Relaxed structures from a DFT study of an O vacancy near the interface of HfO2 on Ge(001)

They can include metastable forms and reference structures, such as a clean host or a free molecule. Learned potentials proposed many of the starting structures, and made any amorphous part.

A periodic cell (Ge88H4Hf37O85, charge -2), relaxed in r2SCAN:
214
Lattice="11.3521 0 0 0 11.3521 0 -0.0988 -0.4446 27.7928" pbc="T T T"
Ge 2.682 11.344 0.029
Ge 5.856 7.968 0.477
Ge 11.072 8.906 0.505
Ge 0.775 2.1 0.592
Ge 8.15 5.477 0.55
Ge 8.76 0.137 0.711
Ge 3.252 4.972 0.665
Ge 5.047 3.185 0.753
Ge 9.784 7.083 1.668
Ge 7.052 9.873 1.679
Ge 3.957 1.272 1.834
Ge 1.324 4.106 1.932
Ge 4.137 6.934 1.894
Ge 1.396 10.134 1.858
Ge 10.107 1.656 2.038
Ge 6.875 4.109 2.082
Ge 5.568 11.284 3.141
Ge 11.263 5.692 3.163
Ge 2.704 8.494 3.196
Ge 8.435 8.482 3.222
Ge 11.303 0.003 3.421
Ge 2.746 2.743 3.41
Ge 8.413 2.772 3.406
Ge 5.585 5.67 3.442
Ge 4.191 9.875 4.647
Ge 6.976 1.284 4.7
Ge 9.866 4.286 4.703
Ge 1.319 7.062 4.655
Ge 9.85 9.877 4.714
Ge 4.17 4.178 4.784
Ge 7.043 7.111 4.754
Ge 1.366 1.376 4.863
Ge 8.416 -0.076 6.133
Ge 5.618 2.751 6.144
Ge 2.728 5.636 6.109
Ge 5.595 8.502 6.146
Ge 11.282 8.459 6.116
Ge 2.819 -0.074 6.174
Ge 11.268 2.842 6.172
Ge 8.463 5.683 6.16
Ge 9.832 1.375 7.544
Ge 7.038 4.202 7.537
Ge 4.154 7.045 7.528
Ge 1.352 9.857 7.548
Ge 4.229 1.364 7.606
Ge 1.359 4.248 7.594
Ge 9.889 7.074 7.599
Ge 7.031 9.893 7.594
Ge 11.276 -0.062 8.94
Ge 5.582 5.615 8.935
Ge 5.648 -0.046 9.031
Ge 2.798 2.808 8.99
Ge 8.458 2.814 8.981
Ge 11.295 5.649 9.021
Ge 2.743 8.433 8.978
Ge 8.481 8.506 9.021
Ge 1.347 1.355 10.326
Ge 7.021 7.034 10.33
Ge 7.083 1.393 10.431
Ge 4.204 4.234 10.447
Ge 9.909 4.193 10.419
Ge 4.182 9.846 10.358
Ge 1.327 7.071 10.474
Ge 9.916 9.92 10.486
Ge 2.747 -0.074 11.716
Ge -0.012 2.721 11.809
Ge 5.649 2.785 11.84
Ge 8.466 5.667 11.751
Ge 5.595 8.417 11.755
Ge 8.562 0.064 11.903
Ge 2.702 5.603 11.871
Ge -0.031 8.507 11.977
Ge 4.108 1.355 13.124
Ge 7.027 9.94 13.079
Ge 7.238 4.108 13.194
Ge 4.154 7.013 13.226
Ge 1.293 4.162 13.294
Ge 9.858 7.012 13.313
Ge 1.451 9.982 13.361
Ge 10.044 1.391 13.452
Ge 5.834 5.677 14.322
Ge 5.474 -0.143 14.432
Ge 10.799 5.138 14.53
Ge 8.174 8.367 14.521
Ge 2.65 2.593 14.633
Ge 3.17 8.779 14.618
Ge 9.119 3.326 14.651
O 6.737 7.248 14.739
Ge 0.311 0.18 14.968
O 4.401 10.004 15.265
H 6.264 0.579 15.543
O 1.573 1.405 15.607
O 3.826 3.147 15.758
H 11.247 5.442 15.946
O 5.785 5.272 16.051
O 2.589 8.489 16.223
O 2.975 5.712 16.269
O 8.077 8.786 16.252
O 8.792 3.021 16.378
O 10.915 10.901 16.413
O 8.441 5.92 16.701
Hf 6.598 7.12 16.887
O -0.007 7.981 17.093
O 4.92 7.987 17.293
O 4.274 0.594 17.369
Hf 4.049 4.446 17.357
Hf 1.857 6.938 17.419
O 8.102 0.549 17.505
O 5.85 3.016 17.46
Hf 7.547 4.176 17.533
Hf 4.061 9.775 17.573
O 2.092 10.597 17.566
Hf 6.181 1.087 17.937
Hf 2.371 1.222 17.884
O 2.293 3.279 17.883
O 0.29 5.678 17.897
O 6.135 10.285 17.901
Hf 0.258 9.771 18.095
Hf 8.171 9.872 18.093
Hf 9.852 6.783 18.221
O 5.917 5.594 18.401
Hf 9.731 1.6 18.533
O 7.653 7.716 18.534
O 0.473 1.208 18.659
O 2.873 5.628 18.785
O 10.518 3.531 18.922
O 1.929 8.323 18.921
O 9.839 10.958 18.932
O 8.073 2.744 19.044
O 8.401 5.258 19.016
O 9.866 8.695 18.965
Hf 1.026 4.235 19.142
O 4.05 9.869 19.614
O 4.257 3.672 19.814
O 5.761 0.872 19.853
O 2.844 1.047 19.857
Hf 6.857 6.43 19.965
O 10.286 6.25 20.128
O 7.691 10.109 20.054
O 0.67 10.25 20.076
Hf 9.197 4.041 20.501
O 5.987 8.121 20.556
O 10.096 1.609 20.672
O 1.276 2.897 20.718
Hf 5.77 10.195 20.733
Hf 0.911 0.876 20.845
Hf 3.479 5.396 20.754
Hf 2.439 9.084 20.773
Hf 4.444 2.029 20.869
O 1.365 5.417 20.875
Hf 9.536 10.137 20.916
O 3.386 7.318 21.293
O 7.908 5.403 21.373
O 5.423 5.733 21.466
O 10.564 4.383 21.937
O 9.461 8.394 21.911
Hf 10.99 6.63 21.959
O 8.199 3.013 22.117
O 0.884 8.305 22.115
O 4.147 9.485 22.112
O 1.987 10.823 22.105
O 8.318 0.002 22.238
O 10.822 -0.281 22.276
O 5.454 0.254 22.29
O 5.42 3.056 22.422
O 3.15 4.331 22.435
Hf 5.165 7.684 22.435
O 3.251 1.694 22.472
Hf 1.103 3.931 22.498
Hf 9.581 1.633 22.729
O 6.734 9.171 22.749
Hf 6.79 4.451 22.766
O 0.341 1.993 23.059
Hf 3.664 -0.179 23.371
O 6.812 6.634 23.411
O 0.888 5.779 23.459
O 9.641 6.371 23.487
Hf 0.613 9.814 23.477
Hf 8.402 8.074 23.717
Hf 6.859 -0.251 23.814
Hf 3.928 3.131 23.91
O 4.598 7.363 24.336
O 2.415 9.858 24.429
O 8.907 0.76 24.516
O 1.892 3.628 24.502
O 10.322 9.012 24.451
O 9.663 3.143 24.554
O 5.006 4.651 24.627
O 6.515 1.61 24.741
O 7.47 4.373 24.695
O 5.027 10.361 24.668
O 3.096 1.343 24.897
O 0.137 -0.073 25.001
Hf 1.128 1.735 25.025
O 7.935 9.717 24.963
Hf 9.429 5.214 25.133
Hf 6.132 6.209 25.335
Hf 1.549 5.682 25.409
O 8.171 6.837 25.512
Hf 8.104 2.379 25.623
Hf 3.742 8.774 25.604
Hf 9.657 10.564 25.618
O 2.211 7.477 25.738
O 11.1 5.573 26.12
O 5.372 7.741 26.562
O 0.331 2.249 26.721
O 2.762 4.826 26.786
H 0.163 8.027 26.938
O 8.479 0.629 26.96
O 8.603 4.047 26.956
H 5.476 2.481 27.108
O 3.713 9.512 27.462
O 6.654 5.974 27.608
O 9.831 9.84 27.607

A periodic cell (Ge88H4Hf37O85, charge -2), relaxed in r2SCAN:
214
Lattice="11.3521 0 0 0 11.3521 0 -0.0988 -0.4446 27.7928" pbc="T T T"
Ge 11.046 3.363 0.275
Ge 8.068 5.546 0.53
Ge 11.073 8.885 0.478
Ge 5.763 8.046 0.56
Ge 8.801 0.153 0.716
Ge 5.083 3.204 0.738
Ge 3.242 4.963 0.715
Ge 3.636 10.396 0.885
Ge 9.81 7.055 1.675
Ge 7.079 9.894 1.72
Ge 4.094 1.288 1.893
Ge 1.407 9.969 1.941
Ge 10.252 1.635 2.016
Ge 1.364 4.023 2.002
Ge 4.149 6.88 1.991
Ge 6.924 4.088 2.09
Ge 5.685 -0.033 3.247
Ge 11.317 5.654 3.201
Ge 8.477 8.469 3.229
Ge 2.697 8.377 3.334
Ge 0.011 -0.041 3.43
Ge 2.782 2.67 3.443
Ge 8.522 2.739 3.379
Ge 5.624 5.604 3.489
Ge 9.899 4.269 4.728
Ge 9.905 9.836 4.734
Ge 4.236 9.853 4.666
Ge 7.098 1.294 4.759
Ge 4.209 4.113 4.823
Ge 1.334 6.971 4.767
Ge 7.083 7.085 4.762
Ge 1.404 1.322 4.899
Ge 5.687 2.722 6.181
Ge 11.307 2.811 6.188
Ge 2.771 5.558 6.169
Ge 8.493 5.663 6.182
Ge 11.31 8.418 6.167
Ge 5.635 8.473 6.161
Ge 2.864 11.237 6.207
Ge 8.499 11.249 6.171
Ge 4.197 7.011 7.548
Ge 4.28 1.327 7.624
Ge 9.89 1.349 7.581
Ge 1.394 4.191 7.637
Ge 7.077 4.187 7.569
Ge 9.914 7.042 7.635
Ge 1.393 9.822 7.576
Ge 7.078 9.863 7.606
Ge -0.027 -0.092 8.967
Ge 5.692 -0.082 9.046
Ge 2.845 2.763 9.014
Ge 8.499 2.792 8.999
Ge -0.023 5.614 9.041
Ge 5.621 5.593 8.962
Ge 2.783 8.399 8.997
Ge 8.51 8.477 9.046
Ge 1.391 1.322 10.35
Ge 7.117 1.37 10.438
Ge 9.942 4.168 10.441
Ge 7.053 7.01 10.356
Ge 4.218 9.819 10.372
Ge 4.238 4.208 10.462
Ge 1.358 7.045 10.485
Ge 9.949 9.895 10.5
Ge 2.787 -0.101 11.734
Ge 0.021 2.697 11.818
Ge 5.684 2.761 11.849
Ge 8.502 5.644 11.771
Ge 5.62 8.391 11.767
Ge 8.593 0.044 11.906
Ge 2.729 5.576 11.876
Ge -0.003 8.481 11.988
Ge 4.138 1.343 13.134
Ge 7.051 9.923 13.072
Ge 7.27 4.083 13.206
Ge 4.175 6.988 13.228
Ge 1.315 4.146 13.296
Ge 9.889 6.993 13.333
Ge 1.473 9.962 13.364
Ge 10.066 1.374 13.452
Ge 5.858 5.655 14.312
Ge 5.5 -0.163 14.426
Ge 10.827 5.115 14.543
Ge 8.191 8.354 14.515
Ge 2.669 2.587 14.631
Ge 3.185 8.754 14.607
Ge 9.149 3.304 14.665
O 6.753 7.235 14.718
Ge 0.325 0.169 14.956
O 4.415 9.986 15.245
H 6.296 0.535 15.549
O 1.577 1.406 15.595
O 3.825 3.147 15.772
O 5.8 5.264 16.042
H 11.276 5.403 15.962
O 2.584 8.497 16.213
O 8.055 8.801 16.238
O 2.982 5.723 16.266
O 8.824 3.01 16.399
O 10.901 10.907 16.393
O 8.448 5.927 16.677
Hf 6.591 7.126 16.864
O -0.023 7.983 17.065
O 4.261 0.589 17.315
O 4.92 8.001 17.258
Hf 4.046 4.459 17.365
Hf 1.845 6.942 17.406
O 8.072 0.553 17.472
O 5.842 3.031 17.456
Hf 7.545 4.189 17.512
Hf 4.032 9.782 17.533
O 2.071 10.612 17.54
Hf 6.156 1.096 17.898
Hf 2.365 1.239 17.858
O 2.288 3.297 17.883
O 0.283 5.687 17.884
O 6.107 10.285 17.955
Hf 0.24 9.775 18.068
Hf 8.154 9.885 18.08
Hf 9.844 6.791 18.202
O 5.908 5.608 18.38
Hf 9.712 1.622 18.493
O 7.646 7.726 18.509
O 0.463 1.226 18.634
O 2.859 5.648 18.786
O 10.517 3.547 18.9
O 1.898 8.331 18.898
O 9.849 8.71 18.94
O 9.814 10.983 18.91
O 8.069 2.759 19.026
O 8.392 5.268 18.991
Hf 1.02 4.253 19.142
O 3.992 9.887 19.564
O 5.739 0.912 19.81
O 2.846 1.086 19.825
O 4.25 3.708 19.816
Hf 6.846 6.452 19.937
O 7.677 10.117 20.041
O 0.638 10.257 20.041
O 10.282 6.255 20.109
Hf 9.201 4.051 20.475
O 5.961 8.144 20.512
O 10.082 1.653 20.649
Hf 5.725 10.22 20.637
O 1.266 2.916 20.717
Hf 2.407 9.098 20.748
Hf 0.888 0.897 20.791
Hf 3.456 5.419 20.765
Hf 4.442 2.061 20.865
O 1.351 5.429 20.878
Hf 9.512 10.141 20.891
O 7.923 5.446 21.339
O 3.364 7.341 21.291
O 5.417 5.764 21.434
O 10.552 4.395 21.929
O 9.441 8.405 21.898
Hf 10.955 6.63 21.955
O 4.145 9.519 22.041
O 1.966 10.858 22.025
O 8.195 3.039 22.096
O 0.844 8.315 22.075
O 10.802 -0.243 22.229
O 8.311 0.017 22.212
O 5.439 0.285 22.217
O 5.401 3.114 22.441
Hf 5.16 7.717 22.403
O 3.235 1.74 22.451
Hf 1.089 3.935 22.508
O 3.138 4.377 22.47
Hf 9.569 1.647 22.71
Hf 6.801 4.5 22.714
O 6.73 9.169 22.729
O 0.311 2.021 23.079
Hf 3.645 -0.148 23.292
O 6.761 6.633 23.409
Hf 0.551 9.833 23.417
O 0.848 5.782 23.459
O 9.591 6.38 23.484
Hf 8.359 8.089 23.708
Hf 6.829 -0.244 23.766
Hf 3.926 3.158 23.934
O 4.586 7.409 24.314
O 2.374 9.847 24.257
O 10.282 9.032 24.427
O 8.856 0.784 24.496
O 1.876 3.632 24.532
O 9.626 3.161 24.613
O 7.406 4.369 24.627
O 4.996 10.37 24.579
O 6.447 1.609 24.704
O 4.889 4.679 24.806
O 3.1 1.333 24.864
O 7.901 9.741 24.949
O 0.109 -0.065 24.973
Hf 1.155 1.714 25.043
Hf 9.341 5.237 25.133
Hf 1.502 5.676 25.413
Hf 6.023 6.276 25.365
O 8.088 6.868 25.507
Hf 3.624 8.84 25.508
Hf 8.016 2.399 25.595
Hf 9.627 10.588 25.601
O 2.151 7.488 25.679
O 11.037 5.544 26.105
O 5.161 7.823 26.657
O 0.629 2.057 26.864
O 8.416 4.13 26.891
O 2.619 4.892 26.893
H 0.19 8.017 26.92
O 8.475 0.638 26.957
O 3.167 10.067 26.974
H 5.514 2.441 27.106
O 6.575 6.054 27.608
O 9.856 9.84 27.589

A periodic cell (Ge88H4Hf37O85, charge +2, net moment 2 μB), relaxed in r2SCAN:
214
Lattice="11.3521 0 0 0 11.3521 0 -0.0988 -0.4446 27.7928" pbc="T T T"
Ge 5.9 7.839 0.54
Ge 11.179 9.021 0.53
Ge 8.656 0.078 0.626
Ge 10.694 3.195 0.558
Ge 3.253 4.973 0.573
Ge 4.928 3.094 0.767
Ge 8.201 5.454 0.775
Ge 9.818 7.197 1.726
Ge 6.978 9.85 1.677
Ge 3.675 1.091 1.764
Ge 1.213 4.306 1.815
Ge 1.603 10.352 1.754
Ge 4.085 6.906 1.912
Ge 6.75 4.063 2.138
Ge 9.806 1.538 2.157
Ge 5.447 11.282 3.112
Ge 11.205 5.776 3.228
Ge 8.384 8.522 3.245
Ge 2.675 8.562 3.174
Ge 2.54 2.734 3.278
Ge 11.336 0.018 3.361
Ge 8.282 2.796 3.528
Ge 5.489 5.65 3.483
Ge 6.84 1.266 4.725
Ge 4.01 4.154 4.723
Ge 9.806 4.32 4.73
Ge 1.296 7.132 4.662
Ge 6.977 7.122 4.749
Ge 4.151 9.874 4.673
Ge 9.814 9.931 4.681
Ge 1.259 1.432 4.867
Ge 8.357 -0.058 6.121
Ge 2.746 -0.04 6.144
Ge 5.479 2.756 6.123
Ge 2.659 5.657 6.101
Ge 11.225 8.507 6.104
Ge 11.189 2.876 6.203
Ge 8.391 5.711 6.166
Ge 5.548 8.51 6.164
Ge 9.757 1.395 7.548
Ge 6.949 4.21 7.506
Ge 4.105 7.047 7.527
Ge 1.296 9.89 7.538
Ge 4.144 1.368 7.608
Ge 1.299 4.276 7.597
Ge 9.835 7.102 7.584
Ge 6.996 9.895 7.594
Ge 11.215 -0.043 8.933
Ge 5.53 5.623 8.933
Ge 5.596 -0.034 9.007
Ge 2.74 2.83 8.987
Ge 8.379 2.836 8.97
Ge 11.237 5.678 9.008
Ge 2.69 8.456 8.963
Ge 8.436 8.514 9.023
Ge 1.293 1.377 10.314
Ge 6.981 7.031 10.325
Ge 4.142 9.862 10.345
Ge 7.018 1.403 10.416
Ge 4.161 4.241 10.445
Ge 9.853 4.218 10.404
Ge 1.277 7.086 10.457
Ge 9.866 9.929 10.478
Ge 2.712 -0.041 11.7
Ge 5.56 8.426 11.734
Ge 5.614 2.801 11.845
Ge 11.297 2.75 11.793
Ge 2.666 5.624 11.85
Ge 8.42 5.673 11.763
Ge 8.494 0.069 11.876
Ge 11.274 8.512 11.96
Ge 4.084 1.373 13.135
Ge 6.978 9.94 13.073
Ge 7.212 4.103 13.222
Ge 4.135 7.016 13.201
Ge 1.266 4.192 13.288
Ge 9.817 7.022 13.313
Ge 1.421 9.979 13.309
Ge 9.98 1.402 13.39
Ge 5.801 5.677 14.333
Ge 5.43 -0.153 14.437
Ge 10.765 5.147 14.527
Ge 8.124 8.374 14.525
Ge 2.592 2.588 14.643
Ge 3.145 8.788 14.566
Ge 9.116 3.307 14.675
Ge 0.225 0.166 14.846
O 6.71 7.231 14.769
O 4.356 9.995 15.276
O 1.448 1.402 15.525
H 6.23 0.544 15.559
H 11.226 5.458 15.935
O 3.553 2.834 16.087
O 5.741 5.24 16.067
O 2.55 8.453 16.167
O 2.975 5.624 16.299
O 8.008 8.789 16.272
O 10.825 10.913 16.301
O 8.855 2.971 16.441
O 8.431 5.891 16.715
Hf 6.566 7.097 16.902
O -0.026 7.996 17.089
O 4.913 8.01 17.286
O 4.285 0.491 17.364
O 8.012 0.505 17.438
Hf 1.874 6.92 17.38
O 2.037 10.676 17.437
O 5.819 3.014 17.477
Hf 7.543 4.161 17.53
Hf 4.015 4.422 17.459
Hf 2.415 1.34 17.637
Hf 3.91 9.723 17.572
Hf 6.142 1.086 17.924
O 0.289 5.704 17.866
Hf 0.24 9.833 17.94
O 2.224 3.344 18.063
Hf 8.141 9.86 18.092
Hf 9.847 6.775 18.193
Hf 9.716 1.613 18.341
O 6.109 10.239 18.251
O 5.905 5.586 18.432
O 0.501 1.199 18.545
O 7.671 7.683 18.546
O 9.855 10.951 18.745
O 2.872 5.677 18.845
O 2.12 8.385 18.784
O 10.513 3.522 18.906
O 8.083 2.709 19.015
O 8.396 5.229 19.035
O 9.888 8.668 19.012
Hf 0.956 4.336 19.215
O 3.977 9.947 19.606
O 2.86 1.124 19.743
O 5.77 0.976 19.859
O 4.284 3.717 19.858
Hf 6.876 6.389 19.983
O 0.629 10.182 19.971
O 10.335 6.203 20.098
O 7.831 10.126 20.113
O 10.086 1.563 20.512
Hf 9.197 3.997 20.485
Hf 5.797 10.197 20.498
Hf 0.966 0.882 20.597
O 6.068 8.133 20.578
O 1.292 2.917 20.724
Hf 2.471 9.046 20.705
Hf 9.74 9.931 20.74
Hf 3.487 5.404 20.814
Hf 4.406 2.049 20.853
O 1.385 5.461 20.978
O 3.435 7.333 21.292
O 7.889 5.313 21.405
O 5.441 5.733 21.527
O 10.58 4.407 21.913
Hf 11.024 6.59 21.935
O 9.5 8.308 21.902
O 2.054 10.82 21.955
O 0.905 8.284 22.064
O 4.258 9.481 22.056
O 5.497 0.22 22.224
O 8.274 2.975 22.233
O 10.878 10.993 22.15
O 8.378 -0.104 22.334
Hf 5.239 7.676 22.433
Hf 9.579 1.452 22.452
O 3.234 1.695 22.537
O 5.435 3.034 22.478
Hf 1.09 3.872 22.515
O 3.13 4.356 22.548
O 0.206 1.994 22.925
Hf 6.841 4.404 22.886
O 6.797 9.059 22.922
Hf 3.701 -0.209 23.197
Hf 0.689 9.839 23.389
O 9.705 6.402 23.53
O 6.887 6.564 23.485
O 0.872 5.706 23.572
Hf 6.913 -0.31 23.683
Hf 8.486 8.133 23.749
Hf 3.953 3.139 23.948
O 2.558 9.72 24.24
O 4.624 7.372 24.352
O 10.449 9.045 24.441
O 9.601 1.053 24.602
O 1.79 3.371 24.578
O 5.233 4.603 24.581
O 6.959 1.491 24.684
O 5.132 10.42 24.74
O 10.117 3.407 24.902
O 7.733 4.325 24.939
O 8.144 9.913 24.921
O 0.42 -0.086 24.986
O 3.781 1.248 24.979
Hf 0.299 1.979 24.989
Hf 9.552 5.408 25.195
Hf 6.188 6.238 25.384
Hf 1.55 5.638 25.465
O 8.213 6.966 25.566
Hf 3.633 8.649 25.606
Hf 9.884 10.604 25.637
Hf 8.406 2.372 25.661
O 2.163 7.439 25.932
Ge 4.641 0.16 26.179
O 11.176 5.624 26.324
O 2.938 4.744 26.631
O 5.26 7.681 26.666
O 8.503 0.619 26.904
O 11.202 1.911 26.94
H 0.145 8.094 26.934
O 3.673 10.223 26.916
H 5.403 2.641 27.105
O 9.034 3.698 27.498
O 6.767 5.9 27.592
O 9.879 9.902 27.62

A periodic cell (Ge88H4Hf37O85), relaxed in r2SCAN:
214
Lattice="11.3521 0 0 0 11.3521 0 -0.0988 -0.4446 27.7928" pbc="T T T"
Ge 5.906 7.864 0.534
Ge 8.644 0.096 0.632
Ge 10.719 3.241 0.554
Ge 3.284 5.018 0.575
Ge 11.151 8.999 0.569
Ge 4.961 3.167 0.794
Ge 8.199 5.464 0.787
Ge 3.686 1.155 1.613
Ge 1.606 10.387 1.629
Ge 9.788 7.197 1.714
Ge 6.961 9.887 1.685
Ge 1.239 4.348 1.823
Ge 4.08 6.96 1.917
Ge 9.815 1.57 2.142
Ge 6.756 4.106 2.151
Ge 5.418 0.022 3.068
Ge 2.645 8.623 3.14
Ge 2.598 2.746 3.237
Ge 11.201 5.806 3.222
Ge 8.38 8.543 3.24
Ge 0.004 0.018 3.311
Ge 8.288 2.824 3.526
Ge 5.489 5.693 3.487
Ge 1.306 7.164 4.648
Ge 4.148 9.925 4.635
Ge 6.846 1.283 4.712
Ge 4 4.192 4.717
Ge 9.815 4.344 4.727
Ge 9.816 9.971 4.662
Ge 1.269 1.464 4.818
Ge 6.97 7.164 4.753
Ge 2.745 -0.006 6.121
Ge 8.36 -0.034 6.115
Ge 5.484 2.786 6.104
Ge 2.659 5.688 6.098
Ge 11.225 8.535 6.085
Ge 5.537 8.556 6.149
Ge 11.203 2.893 6.185
Ge 8.391 5.738 6.159
Ge 9.765 1.418 7.537
Ge 6.948 4.234 7.497
Ge 4.102 7.08 7.518
Ge 1.299 9.917 7.521
Ge 4.149 1.395 7.595
Ge 1.302 4.297 7.592
Ge 9.838 7.13 7.576
Ge 6.995 9.925 7.589
Ge 11.219 -0.022 8.925
Ge 5.529 5.649 8.924
Ge 5.598 -0.009 9.006
Ge 2.743 2.848 8.984
Ge 8.382 2.857 8.958
Ge 11.236 5.699 9.005
Ge 2.689 8.48 8.953
Ge 8.434 8.536 9.021
Ge 1.297 1.387 10.313
Ge 6.98 7.049 10.326
Ge 4.143 9.877 10.336
Ge 7.03 1.424 10.417
Ge 9.849 4.235 10.396
Ge 4.164 4.261 10.442
Ge 1.28 7.11 10.455
Ge 9.874 9.951 10.477
Ge 2.713 -0.043 11.695
Ge 5.554 8.442 11.736
Ge 5.616 2.813 11.841
Ge 11.293 2.763 11.784
Ge 2.661 5.636 11.85
Ge 8.419 5.685 11.764
Ge 8.514 0.091 11.889
Ge 11.277 8.534 11.967
Ge 4.075 1.378 13.115
Ge 6.986 9.956 13.07
Ge 7.217 4.107 13.223
Ge 4.131 7.024 13.208
Ge 1.261 4.189 13.278
Ge 9.821 7.037 13.312
Ge 1.433 9.994 13.33
Ge 10.016 1.415 13.421
Ge 5.803 5.681 14.324
Ge 5.429 -0.135 14.42
Ge 10.773 5.161 14.523
Ge 8.129 8.386 14.523
Ge 2.627 2.619 14.626
Ge 3.134 8.775 14.598
Ge 9.123 3.32 14.683
O 6.721 7.235 14.761
Ge 0.298 0.202 14.901
O 4.363 10.001 15.265
H 6.217 0.557 15.556
O 1.55 1.42 15.594
O 3.764 3.1 15.833
H 11.236 5.481 15.927
O 5.75 5.27 16.062
O 2.561 8.476 16.221
O 2.956 5.703 16.288
O 8.009 8.795 16.273
O 10.902 10.916 16.342
O 8.858 2.979 16.444
O 8.437 5.89 16.724
Hf 6.586 7.095 16.897
O 11.284 7.971 17.082
O 4.263 0.536 17.344
O 4.932 8.009 17.278
Hf 4.032 4.456 17.371
Hf 1.825 6.92 17.414
O 8.007 0.51 17.467
O 5.841 3.02 17.474
Hf 7.554 4.151 17.543
Hf 3.981 9.752 17.526
O 2.054 10.601 17.543
Hf 2.357 1.245 17.812
Hf 6.131 1.096 17.927
O 2.276 3.29 17.934
O 0.265 5.675 17.912
Hf 0.227 9.78 18.008
Hf 8.127 9.85 18.109
Hf 9.832 6.759 18.229
O 6.085 10.247 18.204
Hf 9.711 1.591 18.404
O 5.901 5.583 18.425
O 0.476 1.189 18.614
O 7.669 7.683 18.552
O 9.837 10.915 18.746
O 2.856 5.628 18.825
O 10.523 3.498 18.942
O 1.912 8.303 18.901
O 8.091 2.717 19.044
O 8.385 5.234 19.041
O 9.889 8.645 19.055
Hf 1.015 4.254 19.167
O 3.954 9.857 19.567
O 2.84 1.057 19.821
O 5.74 0.944 19.851
O 4.261 3.676 19.875
Hf 6.855 6.38 19.99
O 0.575 10.209 20.038
O 10.277 6.171 20.146
O 7.788 10.11 20.111
Hf 9.213 4.039 20.509
Hf 5.746 10.171 20.506
O 10.075 1.465 20.553
O 6.038 8.113 20.567
O 1.288 2.889 20.706
Hf 2.446 9.023 20.744
Hf 0.923 0.851 20.764
Hf 3.48 5.372 20.813
Hf 9.705 9.952 20.785
Hf 4.409 2.028 20.898
O 1.372 5.413 20.94
O 3.417 7.306 21.302
O 7.87 5.317 21.416
O 5.429 5.715 21.526
O 9.511 8.307 21.924
O 10.585 4.389 21.954
Hf 11.035 6.566 21.955
O 4.251 9.465 22.046
O 2.034 10.792 22.008
O 0.909 8.252 22.092
O 5.473 0.205 22.216
O 8.271 2.978 22.199
O 10.856 10.96 22.226
O 8.365 -0.14 22.326
Hf 5.22 7.655 22.448
Hf 9.527 1.436 22.499
O 3.192 1.679 22.532
O 5.432 2.998 22.49
Hf 1.107 3.849 22.507
O 3.136 4.321 22.53
O 0.22 1.943 22.882
Hf 6.826 4.379 22.898
O 6.811 9.016 22.894
Hf 3.699 -0.21 23.272
Hf 0.683 9.792 23.435
O 9.722 6.38 23.548
O 6.884 6.533 23.492
O 0.913 5.689 23.552
Hf 6.87 -0.364 23.692
Hf 8.482 8.1 23.76
Hf 3.938 3.072 23.985
O 2.548 9.688 24.235
O 4.617 7.307 24.348
O 10.444 9 24.48
O 9.645 1.022 24.615
O 7.065 1.486 24.559
O 1.796 3.327 24.562
O 5.236 4.558 24.585
O 5.128 10.323 24.686
O 3.871 1.213 24.935
O 10.114 3.375 24.862
O 7.735 4.299 24.933
O 8.139 9.889 24.917
O 0.428 -0.124 25.026
Hf 0.305 1.939 24.985
Hf 9.548 5.381 25.216
Hf 6.17 6.206 25.387
Hf 1.573 5.656 25.459
O 8.211 6.938 25.567
Hf 3.65 8.669 25.611
Hf 8.422 2.353 25.651
Hf 9.877 10.569 25.657
O 2.151 7.451 25.921
Ge 4.843 0.111 26.329
O 11.191 5.592 26.305
O 2.951 4.755 26.62
O 5.274 7.669 26.65
O 8.518 0.623 26.892
O 11.231 1.963 26.929
O 3.686 10.17 26.89
H 0.07 8.052 26.963
H 5.438 2.738 27.139
O 9.051 3.742 27.474
O 6.771 5.914 27.601
O 9.85 9.896 27.631
